Computed values

DFT-r2SCAN predicts that Co on the Ru site at the Σ3 (111)[1$\bar{1}$0] symmetric tilt grain boundary of CsCl-type RuAl (areal solute density 3.24 atoms/nm²) has a shortest Co-Ru distance of 2.29 Å, a shortest Co-Al distance of 2.49 Å, a Bader charge of the Co solute of -1.22 e and an expansion normal to the boundary, relative to the clean one of -0.09 Å. DFT-r2SCAN gives Co at the (10-11)[1-210] symmetric tilt grain boundary in hcp Ru (substituting for Ru, 1.52 solute atoms per nm²) a shortest Co-Ru distance of 2.49 Å, a Bader charge of the Co solute of 0.15 e and an expansion normal to the boundary, relative to the clean one of -0.03 Å.